[HSE06] monoclinic GaAlO3 (space group C2/m, #12), Cr_Ga center: transition level above valence band (+2/+1) = 0.50 eV, transition level below conduction band (+2/+1) = 4.69 eV, transition level above valence band (+1/0) = 2.44 eV, transition level below conduction band (+1/0) = 2.75 eV, transition level above valence band (0/-1) = 4.29 eV, transition level below conduction band (0/-1) = 0.89 eV
[r2SCAN with HSE06 band edges] Ca2ZnN2 (space group I4/mmm), N vacancy (remark: further charges may be stable): transition level above valence band (+1/0) = 1.56 eV, transition level below conduction band (+1/0) = 0.08 eV
[r²SCAN] zinc-blende silicon carbide, C_Si–V_Si complex (remark: C_Si–v_Si(+1) can rearrange into a lower defect; C_Si–v_Si can rearrange into a lower defect): transition level above valence band (+1/0) = 0.05 eV
[HSE06] Cu2InAlTe4 (space group I-4), Si on Al's site: transition level above valence band (+1/0) = 1.21 eV, transition level below conduction band (+1/0) = 0.34 eV, transition level above valence band (0/-1) = 1.27 eV, transition level below conduction band (0/-1) = 0.28 eV